Simulation summary

crystal; case; functional; remark; result
gaseous [LiMe]2; -; PBE0-D3(BJ); -; "molecular dipole moment 0.05 D; energy of the highest occupied molecular orbital -5.56 eV; calculated HOMO-LUMO energy gap 5.01 eV; zero-point energy (ZPE) 180.0 kJ mol⁻¹; standard molar entropy S°_m(298 K) 324 J/(mol K); ω of the strongest IR band (harmonic) 489 cm-1"
gaseous IrS2; name: iridium disulfide; ωB97M-V without VV10//ωB97X-D3(BJ); spin-contaminated; electric dipole moment 0.80 D